Relaxed structures from a DFT study of interstitial O near the interface of SiO2 on 4H-SiC(11-20)

They can include metastable forms and reference structures, such as a clean host or a free molecule. Learned potentials proposed many of the starting structures, and made any amorphous part.

A periodic cell (C80H4O58Si106), relaxed in r2SCAN:
248
Lattice="10.6618 0 0 0 10.0772 0 0.455 0.5969 26.1351" pbc="T T T"
C 8.115 2.12 0.521
Si 2.815 0.167 0.626
C 2.846 2.089 0.589
C 6.431 9.526 0.623
Si 8.131 0.219 0.716
Si 4.588 5.202 0.725
C 4.565 7.09 0.662
C 10.061 7.23 0.74
Si 6.357 7.631 0.665
Si 1.044 2.651 0.797
Si 6.342 2.733 0.767
C 0.947 4.544 0.791
C 6.352 4.604 0.813
Si 9.934 5.361 0.787
C 1.096 9.524 0.757
Si 1.186 7.679 0.889
Si 9.032 2.737 2.137
Si 0.136 0.18 2.227
Si 5.458 0.157 2.164
Si 3.712 2.678 2.189
C 3.697 4.562 2.241
C 7.28 7.114 2.223
Si 9.057 7.778 2.234
C 3.684 9.625 2.197
C 9.025 9.666 2.228
C 5.474 2.045 2.255
C 0.131 2.064 2.274
C 9.037 4.627 2.267
Si 1.924 5.174 2.296
Si 7.26 5.23 2.308
Si 3.729 7.722 2.253
C 1.993 7.043 2.373
Si 2.807 0.174 3.749
C 2.802 2.066 3.739
C 8.141 2.093 3.715
C 6.364 9.621 3.725
Si 8.134 0.2 3.757
Si 1.02 2.687 3.802
Si 6.359 2.688 3.781
C 1.025 4.569 3.821
C 6.357 4.578 3.811
Si 4.586 5.206 3.785
Si 9.918 5.219 3.806
C 4.619 7.105 3.777
C 9.923 7.121 3.783
Si 1.043 7.726 3.825
Si 6.387 7.738 3.766
C 1.035 9.615 3.765
Si 0.137 0.172 5.308
Si 5.468 0.17 5.284
C 0.132 2.062 5.326
C 5.467 2.063 5.31
Si 3.689 2.687 5.292
Si 9.021 2.697 5.287
C 3.692 4.577 5.317
C 9.023 4.584 5.327
Si 1.918 5.208 5.342
Si 7.247 5.212 5.335
C 1.927 7.103 5.349
C 7.258 7.108 5.31
Si 3.704 7.728 5.31
Si 9.028 7.738 5.316
C 3.692 9.617 5.292
C 9.017 9.628 5.297
Si 2.799 0.169 6.836
Si 8.128 0.174 6.836
C 2.795 2.063 6.829
C 8.125 2.068 6.826
C 4.586 7.102 6.843
Si 6.36 7.729 6.844
C 1.021 9.617 6.848
C 6.352 9.617 6.829
Si 1.018 2.688 6.862
Si 6.349 2.688 6.851
C 1.024 4.576 6.871
C 6.354 4.577 6.863
Si 4.58 5.207 6.855
Si 9.911 5.212 6.859
C 9.915 7.108 6.852
Si 1.03 7.729 6.87
C 5.454 2.062 8.386
C 10.784 2.065 8.399
Si 3.677 2.684 8.373
Si 9.009 2.69 8.372
C 3.686 4.573 8.389
C 9.018 4.578 8.384
Si 1.912 5.207 8.406
Si 7.242 5.208 8.395
C 1.916 7.102 8.401
C 7.247 7.103 8.38
Si 3.692 7.724 8.378
Si 9.022 7.729 8.386
C 3.681 9.612 8.375
C 9.011 9.617 8.375
Si 5.457 10.245 8.375
Si 10.787 10.248 8.388
C 2.779 2.055 9.898
C 8.11 2.062 9.9
Si 1.006 2.687 9.945
Si 6.335 2.684 9.932
C 1.021 4.574 9.942
C 6.351 4.573 9.93
Si 4.576 5.201 9.928
Si 9.909 5.207 9.917
C 4.583 7.095 9.903
C 9.915 7.102 9.919
Si 1.024 7.727 9.934
Si 6.358 7.725 9.915
C 1.006 9.618 9.929
C 6.338 9.615 9.916
Si 2.783 10.24 9.916
Si 8.115 10.244 9.911
Si 3.654 2.675 11.432
Si 8.99 2.686 11.432
C 9.022 4.576 11.442
C 7.267 7.1 11.444
Si 3.692 7.708 11.433
C 8.996 9.616 11.447
C 5.427 2.061 11.473
C 10.761 2.075 11.5
C 3.683 4.557 11.461
Si 1.918 5.205 11.482
Si 7.244 5.203 11.462
C 1.917 7.099 11.464
Si 9.039 7.731 11.459
C 3.666 9.598 11.456
Si 5.43 10.247 11.454
Si 10.771 10.252 11.471
C 2.72 2.029 12.911
C 8.057 2.036 12.936
C 4.63 7.03 12.906
Si 6.31 2.681 13.03
C 6.356 4.564 13.013
Si 4.575 5.153 13.009
Si 9.937 5.232 12.957
C 9.939 7.111 13.004
Si 1.058 7.736 13.016
Si 6.366 7.732 12.957
C 0.985 9.611 13.007
C 6.288 9.623 12.988
Si 2.75 10.226 12.992
Si 8.068 10.218 12.978
Si 1.001 2.718 13.055
C 1.064 4.616 13.052
Si 3.546 2.587 14.441
Si 8.946 2.735 14.355
C 9.013 4.606 14.44
Si 3.836 7.668 14.408
Si 7.264 5.288 14.488
C 7.239 7.149 14.503
C 2.05 7.194 14.547
Si 9.001 7.681 14.537
C 3.702 9.511 14.486
C 8.967 9.541 14.465
Si 10.673 10.205 14.504
C 5.336 2.033 14.567
C 10.679 2.021 14.553
C 3.697 4.491 14.597
Si 1.953 5.312 14.621
Si 5.432 10.214 14.584
H 8.476 9.928 15.366
H 2.835 2.068 15.627
O 4.739 7.251 15.744
O 8.325 2.348 15.816
O 0.911 5.025 15.845
O 3.042 9.469 15.815
O 6.181 9.456 15.84
O 5.426 2.682 15.889
O 6.416 4.989 15.854
Si 9.956 5.253 15.917
O 9.659 6.876 15.863
O 0.54 9.459 15.861
O 10.908 2.418 15.964
Si 4.963 4.279 15.992
Si 6.276 7.808 15.977
Si 1.763 8.401 15.969
Si 9.541 2.7 16.876
O 9.458 4.329 17.177
O 4.341 4.627 17.433
O 6.918 7.479 17.438
O 1.641 7.605 17.362
O 9.215 1.447 17.917
O 10.239 2.338 18.631
Si 7.141 8.131 18.918
Si 4.548 4.284 18.988
Si 1.719 7.785 18.962
O 8.597 8.852 18.987
O 5.839 9.082 19.126
O 3.3 8.024 19.234
O 4.006 2.807 19.272
O 6.117 4.333 19.35
O 0.621 8.916 19.367
O 3.669 10.425 19.626
O 3.748 5.31 19.921
O 1.396 6.46 19.853
Si 4.397 9.028 19.852
Si 9.82 9.201 20.007
Si 9.419 2.167 20.09
O 7.873 2.556 20.07
Si 3.313 1.754 20.248
O 7.146 7.11 20.165
O 1.725 2.03 20.315
O 9.669 0.652 20.495
Si 6.914 3.729 20.619
Si 2.475 5.718 20.822
O 10.193 3.19 21.046
O 7.755 4.903 21.319
Si 1.077 2.981 21.446
O 9.722 8.389 21.392
O 4.623 8.659 21.41
O 1.793 4.421 21.487
Si 7.163 6.371 21.602
O 5.891 3.205 21.73
O 3.764 1.801 21.793
O 3.019 6.657 22.028
O 5.648 6.351 22.185
Si 4.42 7.39 22.392
Si 5.041 2.22 22.666
O 8.098 7.014 22.753
Si 8.994 8.354 22.827
O 1.148 2.256 22.896
O 5.908 0.921 23.01
O 8.008 9.59 23.133
Si 7.208 0.665 23.935
O 8.091 2.03 23.928
O 4.43 7.918 23.913
O 4.556 2.948 24.014
O 10.144 8.28 23.97
O 10.075 3.748 24.056
Si 0.894 3.127 24.228
O 2.235 4.049 24.395
O 7.62 4.565 24.432
Si 8.665 3.303 24.75
Si 3.667 3.681 25.132
Si 3.978 8.364 25.386
Si 10.315 8.984 25.409
O 6.489 10.476 25.391
O 4.342 5.111 25.536
Si 7.787 5.798 25.505
O 7.468 7.423 25.471
O 0.98 9.962 25.529
O 3.886 10.002 25.486
O 9.16 10.119 25.526
O 0.77 2.451 25.688
H 6.027 2.892 25.737
O 9.399 5.652 25.679
O 2.489 7.752 25.706
H 1.932 5.534 26.057

A periodic cell (C80H4O58Si106), relaxed in r2SCAN:
248
Lattice="10.6618 0 0 0 10.0772 0 0.455 0.5969 26.1351" pbc="T T T"
C 8.084 2.138 0.535
Si 2.782 0.179 0.627
C 2.78 2.098 0.622
C 6.403 9.539 0.613
Si 8.103 0.235 0.709
Si 4.55 5.201 0.711
C 4.53 7.093 0.657
C 10.031 7.245 0.733
Si 6.321 7.645 0.654
Si 0.982 2.648 0.766
Si 6.311 2.745 0.768
C 0.909 4.548 0.779
C 6.315 4.618 0.819
Si 9.901 5.377 0.779
C 1.067 9.533 0.761
Si 1.153 7.69 0.887
Si 8.998 2.748 2.135
Si 0.106 0.19 2.221
Si 5.433 0.169 2.156
Si 3.674 2.687 2.191
C 3.666 4.57 2.242
C 7.254 7.126 2.218
Si 3.703 7.729 2.243
Si 9.03 7.791 2.222
C 3.661 9.633 2.2
C 8.996 9.677 2.232
C 0.093 2.073 2.267
C 5.441 2.057 2.262
C 9.01 4.64 2.269
Si 1.894 5.18 2.28
Si 7.232 5.243 2.302
C 1.966 7.05 2.371
Si 2.79 0.182 3.746
C 8.117 2.104 3.727
C 6.345 9.632 3.726
Si 8.114 0.211 3.755
C 2.78 2.074 3.752
Si 0.998 2.695 3.787
Si 6.336 2.698 3.779
C 1.004 4.577 3.817
C 6.336 4.588 3.814
Si 4.565 5.215 3.775
Si 9.898 5.229 3.798
C 4.6 7.114 3.773
C 9.903 7.131 3.779
Si 1.024 7.735 3.817
Si 6.368 7.748 3.756
C 1.016 9.625 3.764
Si 0.126 0.181 5.303
Si 5.457 0.179 5.281
C 0.119 2.071 5.324
C 5.455 2.072 5.321
Si 3.677 2.696 5.292
Si 9.008 2.707 5.287
C 3.68 4.586 5.319
C 9.011 4.593 5.33
Si 1.906 5.216 5.329
Si 7.235 5.221 5.328
C 1.915 7.111 5.345
C 7.246 7.118 5.307
Si 3.693 7.736 5.301
Si 9.016 7.747 5.307
C 3.682 9.625 5.295
C 9.006 9.638 5.301
Si 2.796 0.176 6.834
Si 8.125 0.183 6.837
C 2.792 2.072 6.842
C 8.123 2.077 6.842
Si 1.015 2.697 6.849
Si 4.577 5.216 6.849
C 4.583 7.11 6.84
C 9.911 7.117 6.85
Si 6.357 7.738 6.836
C 1.018 9.625 6.85
C 6.349 9.626 6.833
Si 6.346 2.697 6.851
C 1.02 4.585 6.869
C 6.351 4.586 6.867
Si 9.908 5.221 6.852
Si 1.027 7.737 6.861
C 5.462 2.07 8.399
C 10.79 2.071 8.393
Si 3.687 2.692 8.374
Si 9.014 2.699 8.38
C 3.693 4.581 8.395
C 9.023 4.586 8.391
Si 1.919 5.216 8.393
Si 7.247 5.217 8.389
C 1.922 7.11 8.395
C 7.252 7.112 8.377
Si 3.698 7.731 8.37
Si 9.026 7.738 8.379
C 3.687 9.619 8.38
C 9.016 9.628 8.383
Si 5.463 10.252 8.375
Si 10.794 10.254 8.385
C 2.801 2.061 9.915
C 8.121 2.072 9.932
Si 1.028 2.696 9.913
Si 6.347 2.694 9.936
C 1.038 4.582 9.939
C 6.365 4.581 9.936
Si 4.59 5.208 9.927
Si 9.923 5.218 9.911
C 4.596 7.101 9.899
C 9.928 7.112 9.916
Si 1.04 7.732 9.924
Si 6.371 7.732 9.909
C 1.022 9.623 9.933
C 6.351 9.623 9.921
Si 2.801 10.243 9.918
Si 8.127 10.253 9.918
Si 3.68 2.682 11.447
Si 9.02 2.703 11.449
C 7.289 7.109 11.438
Si 3.717 7.711 11.428
C 5.469 2.067 11.502
C 10.781 2.073 11.458
C 3.706 4.559 11.478
C 9.046 4.587 11.451
Si 1.945 5.216 11.468
Si 7.264 5.214 11.459
C 1.941 7.102 11.455
Si 9.057 7.743 11.451
C 3.69 9.605 11.463
C 9.015 9.632 11.461
Si 10.793 10.247 11.471
Si 5.458 10.25 11.462
Si 1.01 2.768 12.928
C 4.664 7.03 12.896
C 2.721 2.027 12.953
C 8.174 2.062 13.042
C 1.087 4.626 13.047
C 6.396 4.569 13.021
Si 4.608 5.152 13.029
Si 9.962 5.255 12.953
C 9.96 7.127 12.995
Si 1.09 7.716 13.014
Si 6.397 7.741 12.951
C 1.015 9.596 13.011
C 6.327 9.635 12.994
Si 2.777 10.214 13.002
Si 8.11 10.235 13.002
Si 6.37 2.691 13.055
Si 3.864 7.659 14.395
Si 3.612 2.586 14.458
Si 9.009 2.854 14.476
C 9.064 4.664 14.469
Si 7.288 5.315 14.491
C 2.089 7.161 14.532
C 7.267 7.166 14.498
Si 9.023 7.709 14.527
C 3.723 9.503 14.492
C 8.995 9.57 14.483
C 5.408 2.023 14.565
C 3.748 4.474 14.639
Si 1.995 5.287 14.642
Si 10.741 10.083 14.561
Si 5.46 10.2 14.593
C 0.399 1.877 14.689
H 8.521 9.938 15.4
H 3.031 1.988 15.674
O 0.988 2.338 15.661
O 4.757 7.231 15.722
O 0.923 5.02 15.844
O 9.725 6.965 15.834
O 3.049 9.443 15.808
O 6.204 9.438 15.844
O 5.561 2.664 15.868
O 6.474 4.986 15.855
Si 9.997 5.356 15.945
O 0.553 9.32 15.9
O 8.768 2.311 15.964
Si 6.286 7.789 15.989
Si 1.817 8.314 16.001
Si 5.043 4.243 16.059
O 9.384 4.609 17.211
Si 9.193 2.99 17.449
O 6.891 7.386 17.422
O 1.706 7.48 17.356
O 4.495 4.543 17.517
O 10.346 2.305 18.28
O 8.03 2.706 18.508
Si 7.147 8.011 18.921
O 8.622 8.664 18.889
Si 1.73 7.762 18.963
Si 4.578 4.23 19.114
O 5.868 8.983 19.141
O 3.293 8.083 19.189
O 0.611 8.884 19.265
O 3.812 2.859 19.365
O 6.096 4.158 19.598
O 3.817 10.467 19.637
Si 9.105 2.211 19.761
O 3.78 5.383 19.896
O 1.409 6.469 19.879
Si 4.42 9.017 19.86
Si 9.803 9.225 19.876
O 9.522 0.68 20.078
O 7.143 6.976 20.147
Si 3.232 1.703 20.304
O 1.634 1.81 20.337
O 10.088 3.202 20.672
O 7.769 2.3 20.825
Si 2.47 5.648 20.806
Si 6.857 3.596 20.936
Si 0.883 2.921 21.244
O 1.756 4.303 21.312
O 4.561 8.604 21.412
O 9.744 8.557 21.351
O 7.722 4.843 21.488
Si 7.171 6.332 21.633
O 3.671 1.737 21.857
O 5.673 3.361 22.01
O 3.011 6.535 22.066
O 5.671 6.376 22.252
Si 4.386 7.338 22.401
O 8.152 7.062 22.691
Si 4.919 2.173 22.755
O 0.919 2.323 22.779
Si 9.01 8.423 22.769
O 5.863 0.902 23.002
O 7.998 9.616 23.143
Si 7.17 0.68 23.913
O 4.365 7.909 23.913
O 10.145 8.325 23.939
O 8.04 2.048 23.968
Si 0.819 3.151 24.147
O 10.012 3.822 24.082
O 4.424 2.736 24.176
O 2.189 4.038 24.347
O 7.558 4.586 24.449
Si 8.615 3.331 24.746
Si 3.582 3.662 25.154
Si 3.938 8.369 25.379
Si 10.296 9.002 25.386
O 6.458 10.475 25.384
O 4.299 5.084 25.536
Si 7.742 5.82 25.504
O 7.421 7.441 25.461
O 0.967 9.97 25.531
O 3.852 10.006 25.497
O 9.148 10.135 25.536
O 0.735 2.466 25.631
H 5.997 2.896 25.744
O 9.349 5.686 25.689
O 2.454 7.753 25.715
H 1.887 5.537 26.039

A periodic cell (C80H4O58Si106, charge +1, net moment 1 μB), relaxed in r2SCAN:
248
Lattice="10.6618 0 0 0 10.0772 0 0.455 0.5969 26.1351" pbc="T T T"
C 8.078 2.131 0.532
Si 2.777 0.175 0.632
C 2.777 2.095 0.625
C 6.393 9.535 0.611
Si 8.096 0.229 0.713
Si 4.547 5.197 0.714
C 4.525 7.089 0.658
C 10.024 7.238 0.745
Si 6.317 7.639 0.658
Si 0.981 2.649 0.786
Si 6.304 2.741 0.77
C 0.906 4.547 0.789
C 6.313 4.612 0.82
Si 9.896 5.37 0.787
C 1.06 9.529 0.765
Si 1.147 7.683 0.896
Si 8.993 2.745 2.143
Si 0.101 0.186 2.231
Si 5.427 0.166 2.161
Si 3.67 2.684 2.197
C 3.663 4.567 2.244
C 7.247 7.123 2.221
Si 3.699 7.725 2.25
Si 9.023 7.787 2.234
C 3.654 9.63 2.202
C 8.99 9.673 2.233
C 0.088 2.069 2.277
C 5.437 2.054 2.263
C 9.004 4.636 2.274
Si 1.889 5.178 2.29
Si 7.226 5.239 2.307
C 1.962 7.048 2.377
C 8.112 2.101 3.73
C 6.339 9.629 3.727
Si 2.785 0.18 3.753
Si 8.109 0.209 3.761
C 2.775 2.072 3.755
Si 0.994 2.694 3.799
Si 6.331 2.696 3.784
C 0.999 4.575 3.825
C 6.331 4.585 3.818
Si 4.56 5.214 3.781
Si 9.893 5.227 3.806
C 4.595 7.112 3.777
C 9.898 7.128 3.786
Si 1.019 7.733 3.826
Si 6.362 7.746 3.763
C 1.011 9.622 3.769
Si 0.121 0.18 5.311
Si 5.451 0.178 5.286
C 0.114 2.07 5.333
C 5.449 2.071 5.323
Si 3.671 2.695 5.297
Si 9.003 2.706 5.293
C 3.675 4.585 5.323
C 9.006 4.592 5.337
Si 1.901 5.216 5.338
Si 7.23 5.221 5.334
C 7.241 7.116 5.311
Si 3.688 7.735 5.309
Si 9.012 7.746 5.316
C 3.677 9.624 5.298
C 9.001 9.637 5.304
C 1.911 7.11 5.351
Si 2.792 0.177 6.839
Si 8.12 0.183 6.843
C 2.787 2.072 6.843
C 8.117 2.077 6.846
C 4.579 7.111 6.845
Si 6.352 7.738 6.843
C 6.345 9.626 6.836
Si 1.01 2.697 6.86
Si 6.342 2.698 6.854
C 1.015 4.585 6.878
C 6.346 4.586 6.872
Si 4.572 5.217 6.854
Si 9.903 5.221 6.861
C 9.907 7.117 6.856
Si 1.022 7.737 6.869
C 1.014 9.625 6.853
C 5.455 2.071 8.401
C 10.784 2.073 8.404
Si 3.679 2.695 8.376
Si 9.011 2.7 8.384
C 3.688 4.582 8.399
C 9.018 4.587 8.4
Si 1.913 5.218 8.404
Si 7.244 5.219 8.394
C 1.918 7.112 8.402
C 7.248 7.112 8.383
Si 3.693 7.733 8.377
Si 9.023 7.739 8.388
C 3.683 9.621 8.382
C 9.012 9.628 8.385
Si 5.458 10.253 8.379
Si 10.789 10.257 8.39
C 2.79 2.065 9.912
C 8.12 2.073 9.934
Si 1.015 2.7 9.932
Si 6.348 2.698 9.932
C 6.361 4.583 9.943
Si 4.586 5.213 9.929
Si 9.919 5.219 9.924
C 4.594 7.105 9.905
C 9.925 7.113 9.925
Si 1.035 7.735 9.931
Si 6.369 7.734 9.915
C 1.018 9.626 9.933
C 6.35 9.624 9.924
Si 2.795 10.248 9.919
Si 8.126 10.255 9.921
C 1.032 4.585 9.951
Si 3.676 2.689 11.433
C 7.288 7.11 11.447
Si 3.71 7.717 11.432
C 5.452 2.07 11.491
C 10.777 2.082 11.489
Si 9.008 2.704 11.463
C 3.703 4.568 11.477
C 9.042 4.588 11.466
Si 1.935 5.217 11.484
Si 7.265 5.216 11.464
C 1.937 7.108 11.464
Si 9.059 7.743 11.463
C 3.687 9.608 11.463
C 9.014 9.632 11.461
Si 5.452 10.252 11.46
Si 10.791 10.259 11.47
C 2.75 2.039 12.928
C 4.661 7.043 12.908
C 8.107 2.06 13.029
Si 1.021 2.727 13.004
Si 6.353 2.701 13.016
C 6.386 4.572 13.033
Si 4.606 5.166 13.018
Si 9.962 5.246 12.978
C 9.964 7.127 13.011
Si 1.086 7.749 13.013
Si 6.399 7.739 12.959
C 1.015 9.622 13.008
C 6.324 9.633 12.994
Si 2.78 10.234 12.993
Si 8.103 10.238 12.997
C 1.09 4.621 13.065
Si 3.571 2.611 14.446
Si 3.879 7.678 14.41
C 10.757 2.029 14.534
Si 9.01 2.769 14.482
C 9.063 4.636 14.49
Si 7.31 5.306 14.503
C 2.097 7.216 14.531
C 7.271 7.163 14.51
Si 9.03 7.718 14.537
C 3.734 9.537 14.5
C 9.002 9.574 14.477
Si 10.719 10.206 14.515
C 5.39 2.027 14.61
C 3.739 4.496 14.63
Si 1.992 5.335 14.63
Si 5.495 10.199 14.593
H 8.524 9.954 15.388
H 2.988 2.023 15.662
O 0.726 2.582 15.698
O 4.769 7.25 15.745
O 3.084 9.485 15.81
O 5.542 2.679 15.856
O 6.467 4.985 15.868
O 0.963 5.125 15.872
Si 10.014 5.348 15.942
O 9.703 6.958 15.866
O 6.22 9.449 15.857
O 0.586 9.46 15.861
O 8.424 2.414 15.974
Si 5.015 4.291 16.026
Si 6.309 7.799 15.996
Si 1.805 8.403 15.974
O 10.81 2.088 16.981
Si 9.366 2.889 17.223
O 9.524 4.513 17.245
O 1.682 7.586 17.34
O 6.933 7.441 17.445
O 4.453 4.55 17.491
O 8.791 2.361 18.587
Si 1.75 7.742 18.949
Si 7.164 8.072 18.939
O 8.612 8.81 18.967
Si 4.583 4.19 19.064
O 3.327 7.997 19.203
O 5.867 9.019 19.169
O 3.854 2.799 19.312
O 0.638 8.853 19.351
O 6.139 4.057 19.475
O 3.707 10.406 19.575
O 1.441 6.397 19.799
O 3.838 5.31 19.936
Si 4.402 9.003 19.855
Si 9.842 9.185 19.977
O 7.192 7.011 20.149
Si 9.083 2.113 20.152
O 9.713 0.664 20.331
Si 3.226 1.674 20.256
O 1.63 1.881 20.283
O 7.641 2.28 20.842
O 10.116 3.187 20.769
Si 2.501 5.647 20.787
Si 6.758 3.626 20.92
Si 0.952 2.931 21.309
O 1.776 4.323 21.343
O 9.722 8.442 21.396
O 4.546 8.654 21.422
O 7.661 4.838 21.45
Si 7.151 6.35 21.63
O 3.662 1.674 21.809
O 5.555 3.383 21.946
O 2.997 6.58 22.022
O 5.639 6.396 22.2
Si 4.368 7.373 22.396
Si 4.874 2.16 22.738
O 8.111 7.022 22.739
O 0.982 2.3 22.812
Si 8.98 8.378 22.822
O 5.879 0.939 22.979
O 7.981 9.604 23.127
Si 7.167 0.679 23.918
O 8.051 2.04 23.948
O 4.357 7.909 23.914
O 10.123 8.298 23.971
O 4.38 2.73 24.148
O 10.011 3.79 24.057
Si 0.825 3.148 24.177
O 2.18 4.053 24.362
O 7.562 4.574 24.445
Si 8.617 3.32 24.756
Si 3.575 3.661 25.163
Si 3.93 8.366 25.387
Si 10.284 8.994 25.411
O 6.451 10.476 25.378
O 4.306 5.076 25.531
Si 7.744 5.81 25.508
O 7.425 7.433 25.465
O 0.951 9.971 25.541
O 3.845 10.004 25.496
O 9.133 10.129 25.532
O 0.727 2.467 25.651
H 5.99 2.893 25.742
O 9.353 5.665 25.688
O 2.445 7.753 25.716
H 1.885 5.536 26.05

A periodic cell (C80H4O58Si106, charge +1, net moment 1 μB), relaxed in r2SCAN:
248
Lattice="10.6618 0 0 0 10.0772 0 0.455 0.5969 26.1351" pbc="T T T"
C 8.084 2.124 0.526
Si 2.783 0.167 0.625
C 2.783 2.087 0.618
C 6.399 9.527 0.605
Si 8.102 0.221 0.707
Si 4.553 5.189 0.708
C 4.531 7.081 0.651
C 10.03 7.23 0.738
Si 6.323 7.631 0.652
Si 0.987 2.641 0.779
Si 6.31 2.733 0.763
C 0.912 4.538 0.783
C 6.319 4.604 0.813
Si 9.902 5.361 0.781
C 1.066 9.521 0.758
Si 1.153 7.675 0.89
Si 8.999 2.737 2.136
Si 0.107 0.178 2.225
Si 5.433 0.158 2.155
Si 3.676 2.676 2.191
C 3.668 4.559 2.237
C 7.253 7.115 2.215
Si 3.705 7.717 2.243
Si 9.029 7.778 2.228
C 3.66 9.622 2.195
C 8.996 9.665 2.227
C 5.443 2.046 2.256
C 0.094 2.061 2.271
C 9.01 4.628 2.268
Si 1.896 5.17 2.284
Si 7.232 5.231 2.301
C 1.968 7.039 2.371
Si 2.791 0.172 3.746
C 2.781 2.064 3.748
C 8.118 2.093 3.724
C 6.345 9.621 3.721
Si 8.115 0.201 3.755
Si 1 2.686 3.792
Si 6.337 2.688 3.778
C 1.005 4.567 3.818
C 6.337 4.577 3.811
Si 4.566 5.206 3.774
Si 9.899 5.219 3.8
C 4.601 7.104 3.771
C 9.904 7.12 3.779
Si 1.025 7.725 3.82
Si 6.368 7.738 3.757
C 1.017 9.614 3.763
Si 0.127 0.172 5.305
Si 5.457 0.17 5.28
C 0.12 2.062 5.326
C 5.455 2.063 5.317
Si 3.678 2.687 5.291
Si 9.009 2.698 5.287
C 3.681 4.577 5.317
C 9.012 4.584 5.331
Si 1.907 5.208 5.332
Si 7.236 5.213 5.327
C 1.917 7.102 5.345
C 7.247 7.108 5.305
Si 3.694 7.727 5.302
Si 9.018 7.738 5.31
C 3.683 9.615 5.292
C 9.007 9.629 5.297
Si 2.798 0.169 6.833
Si 8.126 0.175 6.836
C 2.793 2.064 6.837
C 8.123 2.068 6.839
Si 6.348 2.69 6.848
Si 4.578 5.209 6.847
C 4.585 7.102 6.839
C 9.913 7.109 6.85
Si 6.358 7.73 6.837
C 1.02 9.617 6.847
C 6.351 9.618 6.829
Si 1.016 2.689 6.853
C 1.021 4.577 6.871
C 6.352 4.577 6.866
Si 9.909 5.213 6.854
Si 1.028 7.729 6.863
C 5.461 2.062 8.395
C 10.79 2.065 8.398
Si 3.685 2.687 8.37
Si 9.017 2.692 8.378
C 3.694 4.574 8.393
C 9.024 4.579 8.393
Si 1.92 5.209 8.397
Si 7.25 5.211 8.388
C 1.924 7.103 8.395
C 7.254 7.104 8.377
Si 3.699 7.725 8.37
Si 9.029 7.731 8.382
C 3.69 9.613 8.376
C 9.018 9.62 8.379
Si 5.464 10.245 8.373
Si 10.795 10.248 8.383
C 2.796 2.057 9.906
C 8.126 2.065 9.928
Si 1.021 2.691 9.926
Si 6.354 2.689 9.926
C 1.038 4.576 9.944
C 6.367 4.575 9.936
Si 4.592 5.205 9.922
Si 9.925 5.211 9.917
C 4.6 7.096 9.899
C 9.931 7.105 9.918
Si 1.041 7.727 9.925
Si 6.375 7.726 9.909
C 1.024 9.618 9.926
C 6.356 9.616 9.918
Si 2.801 10.239 9.913
Si 8.132 10.246 9.915
Si 3.682 2.681 11.427
C 7.294 7.102 11.441
Si 3.716 7.709 11.426
C 5.459 2.061 11.485
C 10.783 2.074 11.482
Si 9.014 2.696 11.456
C 3.709 4.559 11.471
C 9.048 4.58 11.46
Si 1.941 5.209 11.477
Si 7.271 5.208 11.458
C 1.942 7.099 11.458
Si 9.065 7.735 11.456
C 3.693 9.6 11.456
C 9.02 9.623 11.454
Si 5.458 10.244 11.454
Si 10.797 10.25 11.464
C 2.756 2.031 12.922
C 4.667 7.034 12.901
C 8.113 2.051 13.023
Si 1.027 2.719 12.998
Si 6.359 2.693 13.01
C 6.392 4.564 13.026
Si 4.612 5.158 13.012
Si 9.968 5.237 12.972
C 9.97 7.118 13.004
Si 1.092 7.74 13.006
Si 6.405 7.731 12.953
C 1.021 9.614 13.002
C 6.33 9.625 12.988
Si 2.786 10.226 12.987
Si 8.109 10.23 12.991
C 1.096 4.612 13.059
Si 3.577 2.602 14.44
Si 3.885 7.669 14.404
C 10.763 2.021 14.528
Si 9.016 2.76 14.475
C 9.069 4.627 14.484
Si 7.316 5.298 14.496
C 2.102 7.208 14.525
C 7.277 7.154 14.503
Si 9.036 7.709 14.531
C 3.74 9.528 14.493
C 9.008 9.566 14.471
Si 10.725 10.197 14.509
C 5.396 2.019 14.603
C 3.745 4.488 14.624
Si 1.998 5.326 14.623
Si 5.5 10.191 14.587
H 8.53 9.947 15.382
H 2.993 2.014 15.655
O 0.732 2.572 15.692
O 4.775 7.241 15.739
O 3.09 9.476 15.804
O 5.548 2.671 15.85
O 6.473 4.978 15.862
O 0.968 5.116 15.866
Si 10.02 5.34 15.935
O 9.708 6.95 15.859
O 6.225 9.44 15.851
O 0.593 9.451 15.854
O 8.43 2.406 15.968
Si 5.021 4.282 16.02
Si 6.315 7.791 15.989
Si 1.811 8.394 15.967
O 10.815 2.08 16.976
Si 9.372 2.881 17.216
O 9.53 4.505 17.238
O 1.688 7.576 17.333
O 6.939 7.432 17.438
O 4.459 4.541 17.485
O 8.795 2.354 18.581
Si 1.757 7.734 18.942
Si 7.17 8.063 18.933
O 8.619 8.798 18.961
Si 4.589 4.181 19.058
O 3.334 7.987 19.195
O 5.874 9.012 19.162
O 3.863 2.789 19.307
O 0.645 8.845 19.344
O 6.146 4.05 19.469
O 3.711 10.396 19.57
O 1.448 6.389 19.793
Si 4.408 8.994 19.847
O 3.844 5.3 19.93
Si 9.849 9.175 19.97
Si 9.089 2.104 20.145
O 7.193 7.002 20.143
O 9.718 0.655 20.322
Si 3.232 1.665 20.251
O 1.636 1.873 20.277
O 7.647 2.271 20.836
O 10.122 3.178 20.764
Si 2.507 5.639 20.781
Si 6.764 3.617 20.914
Si 0.958 2.922 21.303
O 1.78 4.315 21.337
O 7.667 4.83 21.445
O 9.73 8.435 21.39
O 4.554 8.643 21.414
Si 7.157 6.342 21.624
O 3.667 1.665 21.804
O 5.561 3.374 21.939
O 3.003 6.571 22.016
O 5.645 6.386 22.197
Si 4.374 7.365 22.39
Si 4.88 2.152 22.732
O 8.117 7.015 22.731
O 0.989 2.292 22.806
Si 8.987 8.37 22.815
O 5.885 0.931 22.972
O 7.988 9.597 23.12
Si 7.173 0.671 23.911
O 8.058 2.033 23.942
O 4.362 7.902 23.907
O 10.129 8.29 23.965
O 4.386 2.721 24.142
O 10.017 3.783 24.05
Si 0.831 3.14 24.171
O 2.186 4.044 24.356
O 7.568 4.567 24.439
Si 8.623 3.312 24.749
Si 3.581 3.653 25.157
Si 3.936 8.359 25.38
Si 10.29 8.986 25.404
O 6.458 10.467 25.371
O 4.312 5.068 25.524
Si 7.75 5.802 25.502
O 7.431 7.425 25.459
O 0.957 9.963 25.534
O 3.851 9.997 25.489
O 9.139 10.121 25.526
O 0.733 2.459 25.645
H 5.996 2.886 25.735
O 9.359 5.657 25.681
O 2.45 7.745 25.71
H 1.891 5.528 26.044
